crystal & case & method & result \\
\hline
Zn–Re pair (neutral atoms, isolated) & most stable electronic state found within the spin-unrestricted approach & scalar-relativistic r²SCAN & expectation value of S² at a separation of 0.35 Å 0.76; expectation value of S² at a separation of 0.4 Å 0.76; expectation value of S² at a separation of 0.45 Å 0.76; expectation value of S² at a separation of 0.5 Å 0.76; expectation value of S² at a separation of 0.6 Å 0.86; expectation value of S² at a separation of 0.7 Å 0.76 \\
an isolated pair of neutral N and Sn atoms & lowest electronic state found, spin-unrestricted & scalar-relativistic r²SCAN & expectation value of S² at a separation of 0.15 Å 0.75; expectation value of S² at a separation of 0.2 Å 0.76; expectation value of S² at a separation of 0.25 Å 0.76; expectation value of S² at a separation of 0.3 Å 0.76; expectation value of S² at a separation of 0.35 Å 0.76; expectation value of S² at a separation of 0.4 Å 0.76 \\